Compound & Space group & Case & Theory & Remark & Result \\
\hline
VSe & P6_3/mmc & - & PBEsol & not the ground state & electronic density of states near the Fermi level (within about 0.4 eV) 0.997 states/eV per atom; spin polarization around the Fermi energy 44.61 %; largest atomic spin magnetic moment 1.761 μ_B \\
InTaS2Se2 & P21/c & As substituting for S, 6.25% As & revPBE & doubtful: the average over energy may be far from the value at the Fermi level itself, and can even change the other way & electronic density of states near the Fermi level (within about 0.4 eV) 0.303 states/eV per atom \\
Nb3HfN4 & P-6m2 & - & PBEsol & - & electronic density of states near the Fermi level (within about 0.4 eV) 0.242 states/eV per atom \\
Zr2NbHfO8 & Fmm2 & - & PBEsol & doubtful: the average over energy may be far from the value at the Fermi level itself, and can even change the other way & electronic density of states near the Fermi level (within about 0.4 eV) 0.336 states/eV per atom \\